Calculated properties

TiHfCN (P4/mmm), -1% biaxial strain in the (001) plane / PET-OMat-S (machine-learned potential) (remark: without LO-TO splitting) / top zone-centre optical mode: 632 cm^-1
hcp zinc (P63/mmc, #194), (11-20) biaxial strain, ε = +2.25% / DFT-LDA / near-Fermi-level density of states (DOS, window half-width ≈ 0.2 eV): 0.195 states/eV per atom / avg. Fermi velocity vF: 13.81 10⁵ m/s / average of the two in-plane principal stresses (tension taken as positive): 4.315 GPa